DLPNO-CCSD(T)/CBS//B3LYP-D4 plus ωB97M-V/SMD solvation run on the aqueous reaction H2O + SiF(OH)2(OSiH3) → HF + Si(OH)3(OSiH3), undissociated molecules at 1 mol/L in pure water, no explicit solvent (remark: checked against only a few measurements; the continuum hydrates HF too weakly) finished: Gibbs energy of reaction at 25 °C = 34.0 kJ/mol